Calculated properties

At the r2SCAN meta-GGA level, Al4As3Sb in Pmm2, #25 shows an energy of formation of -0.51 eV per atom.
According to DFT (PBEsol), Nb2Mo3N5 in P-6m2, #187 has a resistivity at 300 K of 47.5 μΩ cm.
At the DFT (PBEsol) level, LaAu2ZnAl2 in P-3m1, #164 (fixed LaAu2ZnGa2 cell) shows a density of states within about 0.2 eV of the Fermi level of 0.536 states/eV per atom, a Drude plasma energy (mean over directions) of 4.955 eV, a Drude plasma energy (in the basal plane) of 5.461 eV, a Drude plasma energy (along c) of 3.744 eV, a resistivity times mean free path, ρλ (mean over directions) of 12.39 10⁻¹⁶ Ω m² and a resistivity times mean free path, ρλ (in the basal plane) of 10.75 10⁻¹⁶ Ω m².
At the HSE06 hybrid DFT level, Li2LaAgI6 in P-3m1, #164 shows a computed smallest direct gap of 4.003 eV, an elastic constant C11 of 17.75 GPa, an elastic constant C12 of 13.12 GPa, an elastic constant C13 of 5.65 GPa, an elastic constant C33 of 14.43 GPa and an elastic constant C44 of -0.33 GPa.
At the SCAN level, Mg2SeTe in P-4m2, #115 shows a volume of 29.6 Å³ per atom.
According to TM, HgSb2 in I4_122, #98 has a density of states within about 0.2 eV of the Fermi level of 0.238 states/eV per atom.
According to r2SCAN meta-GGA, FrRb2Ag3As2 in R-3m, #166 (remark: without LO-TO splitting) has a top optical phonon of 229 cm⁻¹.
At the GFN1-xTB (tight binding) level, Ti3SeS in Cmcm, #63 (remark: without LO-TO splitting) shows a top optical phonon of 305 cm⁻¹.
At the DFT-LDA level, HfZrCN in Pmm2, #25 shows a density of states within about 0.2 eV of the Fermi level of 0.398 states/eV per atom.
At the SOGGA level, BeZnSe2 in P-4m2, #115 (uniaxial strain ε = -1% along [001]) shows a computed band gap of 2.40 eV.
At the Stillinger-Weber (force field) level, CdHgZn2Te4 in Cm, #8 (uniaxial strain ε = +2% along [100]) shows an energy relative to the unstrained cell of 2.200 meV/atom and a uniaxial stress, positive in tension of 1.174 GPa.
At the MACE-MPA-0 (machine-learned potential) level, YLaCu in Cmcm (remark: doubtful: it relaxed to a cell whose proportions differ from the given one's by over 8%; without LO-TO splitting) shows a top optical phonon of 132 cm⁻¹.
According to MS-B86bl, CsLuSeTe in R3m has a volume of 35.6 Å³ per atom.
According to PET-OMAD-S (machine-learned potential), KRhSe2 in R3m, #160 (biaxial ε_∥ = +1.5%, (0001) plane) has a volume of 22.7 Å³ per atom.
According to evGW@r2SCAN, vanadium pentafluoride (VF5) in P4/n, #85 has a computed band gap of 9.76 eV.
At the MACE-MPA-0+D3(BJ) (machine-learned potential) level, MgHg2Zn3S6 in P3m1, #156 shows a volume of 22.0 Å³ per atom.
At the HSE06 hybrid DFT level, LiRhF4 in Cmmm, #65 (uniaxial [010] strain of +2.4%, laterally clamped) shows a mean distance to the nearest neighbour of 1.971 Å, a shortest distance from F to its first shell of neighbours of 1.956 Å and a longest distance from F to its first shell of neighbours of 2.323 Å.
At the AM05 level, Be2Cd2STe3 in Pmm2 (remark: doubtful: it includes the strain energy of another functional's geometry) shows an energy of formation of -0.36 eV per atom.
At the TM level, Mg3BeSTe3 in R3m, #160 shows a mean electron mass of 0.29 electron masses.
According to DFT (PBEsol), ScNb2B4 in Immm has an elastic Debye temperature of 884.9 K.
According to MEAM (force field), L12-ordered Fe3Pt ((111)-plane biaxial strain: +3%, cell clamped out of plane) has a lowest optical phonon at the zone centre (negative if imaginary) of 125.6 cm⁻¹.
At the r2SCAN-L level, CuBS2 in I-42d, #122 (biaxial ε_∥ = +2.25%, (100) plane) shows a volume of 14.5 Å³ per atom.
According to DFT-LDA, Li2Ag2SeTe in P-6m2, #187 (remark: doubtful: it relaxed to a cell whose proportions differ from the given one's by over 8%) has a computed band gap of 0.00 eV.
At the EAM (force field) level, Pt5Au in P4/mmm (-2.4% biaxial strain in the (001) plane) shows an energy relative to the unstrained cell of 7.453 meV/atom and a mean in-plane stress, positive in tension of -3.393 GPa.